Calculated properties

Formula & Space group & System & Theory & Remark & Result \\
\hline
1T-HfS2 & P-3m1 & +2% uniaxial strain along [0001], other dimensions held & LDA & - & hole mass (harmonic mean over directions) 0.339 m_e \\
Sc₄Ru₃Pd & I4/mmm, no. 139 & - & LDA & doubtful: it includes the strain energy of another functional's geometry & energy relative to the P4/mmm order 1.155 meV/atom \\
C₂H₈MgN₂O₄S₂ & P2₁/c, no. 14 & under 4 GPa pressure & PBEsol+D3(BJ) & - & calculated smallest direct gap 4.079 eV \\
Hf₂VW₃ & P4/mmm, no. 123 & - & MACE-MPA-0 (machine-learned potential) & - & elastic constant C44 36.08 GPa; Poisson's ratio (Hill average) 0.384; longitudinal speed of sound in a polycrystal 4.118 km/s; transverse speed of sound in a polycrystal 1.789 km/s; elastic Debye temperature 231.8 K \\